Simulation summary

Formula & Case & Theory & Remark & Nuclear quadrupole coupling constant of ¹⁷O [MHz] & Atomic spin population (Voronoi partitioning) [electrons] \\
\hline
alpha-alumina & Si-H pair (Si$_{\mathrm{Al}}$–H$_{\mathrm{i}}$), charge +1, spin 1/2, about C1 symmetry, nucleus: O with 4 Al at 1.85 to 2.00 Å and 1 H at 2.03 Å, 2.03 Å from the atom with the most spin & r²SCAN on HSE06 geometries & this charge is never the stable one & 2.16 & 0.055 \\